Calculated properties

NiPdAs [P-62m] by r²SCAN → permittivity at 633 nm (ε1) 0.47
FrNpF6 [R-3] by r²SCAN shifted to the HSE06 gap → onset of direct absorption at 1 per μm 6.45 eV, theoretical onset above band gap 2.89 eV, onset of direct absorption at 10 per μm 6.67 eV, direct absorption at 589 nm 0.00 per μm, efficiency of an ideal solar cell 0.5 μm thick by direct absorption 0.0 %